DFT results

Compound, Case, Theory, Remark, Mn dopant magnetic moment [μB]
Mn guest atoms at the symmetric (11-22)[1-100] tilt boundary of hcp Ru, "substitutional at Ru site, 4.23 solute atoms/nm²", DFT-PBEsol, -, 2.26
Mn at the Σ5 (310)[001] symmetric tilt grain boundary in bcc Mo, "substituting for Mo, 6.37 solute atoms per nm²", DFT-r2SCAN, the functionals differ on the solute's moment, 2.97
Mn at the Σ13 (510)[001] symmetric tilt grain boundary in fcc Cu, "substituting for Cu, 1.02 solute atoms per nm²", DFT (LDA), -, 3.84
Mn substituting for Cu at the (101)[010] symmetric tilt grain boundary in θ-CuAl2, 1.08 at/nm² of solute, DFT-r2SCAN, a lower structure of the clean boundary exists; the solute's site lies off the boundary plane; the functionals differ on the solute's moment, 2.62